DFT results

r²SCAN predicts that yttrium impurity atoms dissolved in WC (tungsten carbide) (space group P-6m2) (rich limits set by the pure elements or spontaneous vacancies, ignoring other compounds) (remark: this method missed its lab check; may not be converged with the cell's size; this route is in doubt) has a Q (V_W mechanism, equilibrium, W-rich, from the most stable site) of 9.30 eV and an equilibrium activation energy for diffusion by the W vacancy mechanism, relative to its most stable site (C-rich limit) of 8.83 eV.
PBEsol on r2SCAN geometries gives dissolved Hf in WSi2 (space group I4/mmm) (rich limits set by the pure elements or spontaneous vacancies, ignoring other compounds) (remark: the same calculation in r2SCAN missed its lab check; may not be converged with the cell's size; this route is in doubt) a Q (V_W mechanism, equilibrium, W-rich, from the most stable site) of 9.86 eV and an equilibrium activation energy for diffusion by the W vacancy mechanism, relative to its most stable site (Si-rich limit) of 8.52 eV.